Simulation summary

Task: estimate the PBE result for Cs2AuSb in Cmcm.
Answer: magnetization M 0.0 μB per atom

Q: What does r2SCAN give for Ca2Pt3O8 in R-3m?
A: The magnetization M is 0.0 μB per atom.

Task: estimate the r2SCAN result for Lu3Ru2Ge3 in Cmcm.
Answer: magnetization M 0.0 μB per atom

Task: estimate the r2SCAN result for CeOs4B4 in P42/nmc.
Answer: magnetization M 0.0 μB per atom

Q: What does r2SCAN give for La2Sm3CuBi3 in P63/mcm (remark: 4f moments left out; the magnetic order is undecided)?
A: The magnetization M is 0.1 μB per atom.

Task: estimate the r2SCAN result for YBiF6 in P-6.
Answer: magnetization M 0.0 μB per atom

Q: What does PBE give for TbHO in Pnma (remark: 4f moments left out)?
A: The magnetization M is 0.0 μB per atom.

Q: What does r2SCAN+rVV10 give for RbKTe in P4/nmm?
A: The magnetization M is 0.0 μB per atom.

Q: What does r2SCAN give for TlFe2Te2 in Cmmm?
A: The magnetization M is 0.0 μB per atom.

Q: What does PBE give for Ti3Ru in Pm-3n?
A: The magnetization M is 0.0 μB per atom.

Q: What does r2SCAN give for Ba4Cu3ZrO9 in Pm-3n?
A: The magnetization M is 0.0 μB per atom.

Task: estimate the r2SCAN result for RbMgPt4 in Cmmm.
Answer: magnetization M 0.0 μB per atom

Task: estimate the r2SCAN+rVV10 result for cubic perovskite AgMgF3 in Pm-3m.
Answer: magnetization M 0.0 μB per atom

Q: What does r2SCAN+rVV10 give for K2Li3I5 in Immm?
A: The magnetization M is 0.0 μB per atom.

Task: estimate the PBEsol result for Nb7Si2O11 in P-3m1.
Answer: magnetization M 0.0 μB per atom

Task: estimate the HSE06 result for KLiSiN2 in Cccm.
Answer: magnetization M 0.0 μB per atom

Task: estimate the r2SCAN+rVV10 result for PbAu2SeS in P41.
Answer: magnetization M 0.0 μB per atom

Task: estimate the r2SCAN result for Mg2Ni3Si-type Sm2Rh3Ga (remark: 4f moments left out).
Answer: magnetization M 0.0 μB per atom

Q: What does r2SCAN give for AcGa4 in I4/mmm?
A: The magnetization M is 0.0 μB per atom.

Q: What does r2SCAN+rVV10 give for Tl2ZrS3 in P21/m?
A: The magnetization M is 0.0 μB per atom.

Q: What does r2SCAN give for CsMgAuS2 in Cmme?
A: The magnetization M is 0.0 μB per atom.

Task: estimate the r2SCAN result for Li5ScIr2 in I-42d.
Answer: magnetization M 0.0 μB per atom

Q: What does r2SCAN give for TlPbI3 in R-3?
A: The magnetization M is 0.0 μB per atom.

Q: What does r2SCAN give for LaAu2Sn in R-3m?
A: The magnetization M is 0.0 μB per atom.

Q: What does r2SCAN+rVV10 give for Li2Sr2C6Se3 in P-3m1?
A: The magnetization M is 0.0 μB per atom.

Task: estimate the HSE06 result for CsVF3 in R-3m.
Answer: magnetization M 0.0 μB per atom

Q: What does HSEsol give for TlBaAsO4 in P212121?
A: The magnetization M is 0.0 μB per atom.

Q: What does PBE give for CsAlCr2Se4 in F222?
A: The magnetization M is 0.0 μB per atom.

Task: estimate the r2SCAN result for CaLa4MgAg4 in P4/m.
Answer: magnetization M 0.0 μB per atom

Q: What does r2SCAN give for BiCuCr2O6 in Imm2?
A: The magnetization M is 0.4 μB per atom.

Task: estimate the r2SCAN result for La3Au3As4 in C2/m.
Answer: magnetization M 0.0 μB per atom

Q: What does r2SCAN+rVV10 give for LiAcS2 in R-3m?
A: The magnetization M is 0.0 μB per atom.